First-principles data

DFT-PBEsol run on Y₂IrGa in P4/mmm, V_Ir⁰ center, 32-atom cell, from the pure elements finished: formation energy = 1.2 eV
DFT-HSE06 run on YSc₂AlO₆ in R3, Sn_Al center, 1 in 4 finished: substitution energy = 5.4 eV
DFT-r2SCAN run on SrPtIn₄(110) surface in Cmcm, 8.8 Å film finished: computed band gap = 0.0 eV
DFT-r2SCAN run on Sr₂Pt₃AgSn₄ in P-4m2 finished: density of states within about 0.4 eV of the Fermi level = 0.431 states/eV per atom
SevenNet-l3i5 (machine-learned potential) run on BeCd₄Te₅(100) surface in Imm2, 6.7 Å film finished: surface energy = 0.2 J/m2
DFT-HSE06 run on La₇Rh₃ in P6₃mc finished: computed gap between filled and empty levels = 0.000 eV
DFT-PBEsol run on SrY₃In₂ in Pmc2₁ finished: bulk modulus = 45 GPa
HISS run on V2W5 in C2/m finished: density of states within about 0.2 eV of the Fermi level = 0.349 states/eV per atom
DFT-HSE06 run on Na₂SiTeO₆ in R3 finished: computed widest gap near the Fermi level = 5.411 eV, computed gap between filled and empty levels = 5.411 eV
DFT-PBEsol run on SrAgIn₂Sn(100) surface in I4mm, 6.9 Å film finished: mean distance to the nearest neighbour = 2.905 Å, distance between the film's outermost nuclei = 5.272 Å, shortest distance between two atoms = 2.720 Å
DFT-r2SCAN run on InGa₄As₂Sb₃(100) surface in I-4m2, 6.4 Å film finished: mean distance to the nearest neighbour = 2.566 Å, distance between the film's outermost nuclei = 5.060 Å, shortest distance between two atoms = 2.449 Å
DFT-HSE06 run on GeP, Se substituting for P in a sheet, 1 in 24 (remark: doubtful) finished: work function = 4.1 eV
DFT-r2SCAN run on Ta₂Nb₂CN(11-20) surface in P3m1, 4.7 Å film (remark: doubtful) finished: density of states within about 0.2 eV of the Fermi level = 0.692 states/eV per atom
r²SCAN+SOC run on TiTaAl₄(010) surface in Cmcm, 12.2 Å film (remark: doubtful) finished: density of states within about 0.2 eV of the Fermi level = 0.387 states/eV per atom
DFT-PBEsol run on GeSiC₃ in Cm, V_Ge⁰ center (site 2 of 2), 50-atom cell finished: density of states within about 0.4 eV of the Fermi level = 0.139 states/eV per atom
PET-OMat-S (machine-learned potential) run on Ba3SrIr4 in Pm finished: bulk modulus = 53 GPa
DFT-r2SCAN run on Pd₆SnTe₂(10-10) surface in P-62m, 12.9 Å film finished: density of states within about 0.2 eV of the Fermi level = 0.374 states/eV per atom
SevenNet-0 (machine-learned potential) run on VPt4Pd2 in C2/m (remark: without LO-TO splitting) finished: highest zone-center phonon frequency = 187 cm-1
PBE0-1/3 run on Ga₆PAs₃Sb₂ in C222 finished: computed widest gap near the Fermi level = 1.971 eV, computed gap between filled and empty levels = 1.971 eV
DFT-r2SCAN run on Ag₂Al(110) surface in P4/nmm, 8.1 Å film finished: work function = 4.3 eV
DFT-PBEsol run on WAl₅ in P6₃22, Si_W center, 1 in 8 finished: density of states within about 0.4 eV of the Fermi level = 0.307 states/eV per atom
PET-MAD-S 1.6 (machine-learned potential) run on ordered Sn₀.₁₂₅Ge₀.₁₂₅Si₀.₇₅ in P3m1, Al_Ge center, 1 in 4 finished: substitution energy = 0.6 eV
DFT (LDA) run on NbWSnS₆ in Cm, two-dimensional crystal, 1 layer finished: density of states within about 0.2 eV of the Fermi level = 0.397 states/eV per atom
SOGGA run on La₄PdNi in P4/mcc, Laᵢ⁰ center, 24-atom cell, from the pure elements (remark: doubtful: it includes the strain energy of another functional's geometry) finished: formation energy = 1.0 eV